First-principles data

r²SCAN predicts that a neutral oxygen interstitial in CdZnTe₂ in P4̄m2, tetragonal (32-atom host supercell, chemical potentials taken from the elemental phases) has a defect formation energy of -0.42 eV.
r²SCAN+rVV10 predicts that a substitutional arsenic impurity at the selenium site (next to 5 Cd and 1 Mg) in MgCd₂Se₃ in C2/m, monoclinic (1 of 18 replaced) has a calculated widest gap near the Fermi level of 0.329 eV and a calculated gap between filled and empty levels of 0.000 eV.